First-principles data

α-cristobalite SiO2(101) with 4.9 single silanols per nm², C atom (in C9H24HfN3; bonded to 3 H and C; one of 3 alike) of the adsorbed product of the step O-H* + Hf(NEtMe)4 → O-Hf(NEtMe)3* + HNEtMe, coverage 0.61 per nm² / PBEsol ΔSCF on r2SCAN+rVV10 geometries (remark: not checked against measurements; the product may have lower forms) / core-level C 1s binding-energy shift (relative to C bonded to 3 H and C in gaseous Hf(NEtMe)4) -0.23 eV